Computed values

Calculations on a surface Co atom (bonded to H and 9 Co; level with the adsorbate-free surface's top heavy atom; one of 2 alike) beside the adsorbed product of the step BH3 → BH2* + H* on clean Co(0001) (coverage = 1.19/nm2) with RPBE ΔSCF on r2SCAN+rVV10 geometries (remark: its lab check passed, but had no case like this; the product may have lower forms; about the mean of a spin-split line) yield a core-level Co 2p3/2 binding-energy shift (relative to the substrate's own line) of -0.13 eV.
With PBEsol ΔSCF on r2SCAN+rVV10 geometries, we obtain for a surface Co atom (bonded to 5 Si, and to O of the adsorbate; 0.5 Å below the adsorbate-free surface's top heavy atom) beside reacted RuO4 (split into O3Ru (on Co and Si) and O (on Co and Si)) on clean Si-Co-Si trilayer-terminated CoSi2(111) (coverage = 0.91/nm2) (remark: its lab check passed, but had no case like this; other products may be lower) a core-level Co 2p3/2 binding-energy shift (relative to the substrate's own line) of -0.34 eV.
Calculations on a Co atom (in C11H10Co2O5; bonded to 5 C and Co) of the adsorbed product of the step CCTBA → CO* + C11H10Co2O5* (CCTBA dissociates at its Co-C bond) on bare monoclinic HfO2(-111) (coverage 0.76 per nm²) with HSE06 ΔSCF on r2SCAN+rVV10 geometries (remark: not checked against measurements; the product may have lower forms; less sure for a transition metal in a compound) yield a core-level Co 2p3/2 binding-energy shift (relative to Co bonded to 5 C and Co in gaseous CCTBA) of -0.73 eV.